{"formula": "ordered TaW₀.₂₅Mo₀.₇₅", "sg": "C2/m", "xc": "MACE-MPA-0 (machine-learned potential)", "bulk elastic modulus [GPa]": 277}
{"formula": "BaHfBi₂O₈", "sg": "C2/m", "xc": "MACE-MPA-0 (machine-learned potential)", "bulk elastic modulus [GPa]": 50}
{"formula": "Be₃Hg₂Zn₃S₈", "sg": "P3m1", "xc": "PET-OMat-S (machine-learned potential)", "bulk elastic modulus [GPa]": 69}
{"formula": "TaMo", "sg": "Fd-3m", "case": "cell parameters taken from WMo", "xc": "r2SCAN meta-GGA", "bulk elastic modulus [GPa]": 293}
{"formula": "KSnP", "sg": "P6₃mc", "xc": "PET-MAD-S 1.6 (machine-learned potential)", "bulk elastic modulus [GPa]": 31}
{"formula": "Rh₅CoAl₆", "sg": "Cmmm", "xc": "DFT (PBEsol)", "bulk elastic modulus [GPa]": 209}
{"formula": "Sr₇In₃O₂", "sg": "Cmmm", "xc": "MACE-MPA-0 (machine-learned potential)", "bulk elastic modulus [GPa]": 36}
{"formula": "Cr₃AlN₂", "sg": "P6₃/mmc", "xc": "DFT (PBEsol)", "bulk elastic modulus [GPa]": 220}
{"formula": "Ca₂AlNbO₆", "sg": "Fm-3m", "xc": "DFT-LDA", "bulk elastic modulus [GPa]": 201}
{"formula": "CoAg₂Cu", "sg": "P4/mmm", "xc": "EAM (force field)", "bulk elastic modulus [GPa]": 135}
{"formula": "Cd₃ZnS₂Te₂", "sg": "Pmm2", "xc": "DFT (PBEsol)", "bulk elastic modulus [GPa]": 53}
{"formula": "FeCoIn", "sg": "P3m1", "xc": "PET-OMat-S (machine-learned potential)", "bulk elastic modulus [GPa]": 122}
{"formula": "In₂CO", "sg": "R-3m", "xc": "MACE-MPA-0 (machine-learned potential)", "bulk elastic modulus [GPa]": 115}
{"formula": "Ti₂Co₇", "sg": "Fmmm", "xc": "DFT (PBEsol)", "bulk elastic modulus [GPa]": 212}
{"formula": "IrTeF", "sg": "P3m1", "xc": "HSE06+D3", "bulk elastic modulus [GPa]": 47}
{"formula": "Fe2Co2Ni5", "sg": "C2/m", "xc": "MEAM (force field)", "bulk elastic modulus [GPa]": 194}
{"formula": "LiLu2NbO6", "sg": "P21/c", "xc": "DFT (PBEsol)", "bulk elastic modulus [GPa]": 102}
{"formula": "YbCl₂", "sg": "Pnnm", "case": "cell parameters taken from YbBr₂", "xc": "MACE-MPA-0 (machine-learned potential)", "remark": "doubtful", "bulk elastic modulus [GPa]": 11}
{"formula": "Ag5Cu2Au", "sg": "Amm2", "xc": "MACE-MPA-0 (machine-learned potential)", "bulk elastic modulus [GPa]": 94}
{"formula": "Al2SeS", "sg": "R3m", "xc": "PBEsol+D3", "bulk elastic modulus [GPa]": 37}
{"formula": "Co₄ZnAl₃", "sg": "P4/mmm", "case": "cell parameters taken from Co₄ZnGa₃", "xc": "DFT (PBEsol)", "bulk elastic modulus [GPa]": 181}
{"formula": "VRe₇", "sg": "P4/mmm", "case": "cell parameters taken from VW₇", "xc": "HSE06 hybrid DFT", "bulk elastic modulus [GPa]": 274}
{"formula": "Hf₅C₄O", "sg": "R-3m", "xc": "DFT (PBEsol)", "bulk elastic modulus [GPa]": 236}
{"formula": "SrIrPd", "sg": "Imma", "xc": "SevenNet-0 (machine-learned potential)", "bulk elastic modulus [GPa]": 113}
{"formula": "Rh₂AlInO₈", "sg": "P-1", "xc": "PET-OMat-S (machine-learned potential)", "bulk elastic modulus [GPa]": 187}
{"formula": "Au₃CuS₂", "sg": "I4₁/amd", "xc": "PET-MAD-S 1.6 (machine-learned potential)", "bulk elastic modulus [GPa]": 55}
{"formula": "LiInGeSe₄", "sg": "I-4", "xc": "WC", "bulk elastic modulus [GPa]": 30}
{"formula": "MgCd2F6", "sg": "P-31m", "xc": "CHGNet 0.3.0 (machine-learned potential)", "bulk elastic modulus [GPa]": 80}
{"formula": "In3GaAs2Sb2", "sg": "Pmm2", "xc": "DFT (PBEsol)", "bulk elastic modulus [GPa]": 51}
{"formula": "Cs₂TeCl₄Br₂", "sg": "I4/mmm", "xc": "DFT (PBEsol)", "bulk elastic modulus [GPa]": 11}
{"formula": "Sc5HfMn4", "sg": "P4/mmm", "xc": "DFT (PBEsol)", "bulk elastic modulus [GPa]": 81}
{"formula": "Cs₂La₂TeSe₃", "sg": "P3m1", "xc": "DFT (PBEsol)", "bulk elastic modulus [GPa]": 32}